Calculations on an extra Mo atom in amorphous SiO2 with one OH group to six Si (charge +1, mean over cells) with PBEsol on r2SCAN geometries (remark: not checked against measurements; the glass is a bond-switching model; a lower path may be missing; a saddle is unconfirmed) yield a barrier to migrate 10 Å from its lowest site of 3.11 eV.

With r²SCAN, we obtain for an extra Cu atom in amorphous Si2N2O (charge 0, mean over cells) (remark: not checked against measurements; a learned potential made the glass; charge or spin leaves the guest in some cells; an electronic state is unsure; the guest binds to a flaw of the glass in some cells) a barrier to migrate 10 Å from its lowest site of 1.86 eV.

With HSE06 on r2SCAN geometries, we obtain for lithium interstitial in amorphous Sc2O3 (charge +1, mean over cells) (remark: not checked against measurements; a learned potential made the glass) a barrier to migrate 10 Å from its lowest site of 1.32 eV.

Calculations on rhodium interstitial in amorphous Al2O3 (charge +1, mean over cells) with DD-PBE0 on r2SCAN geometries (remark: not checked against measurements; a learned potential made the glass; an electronic state is unsure; a lower path may be missing) yield a barrier to migrate 10 Å from its lowest site of 2.77 eV.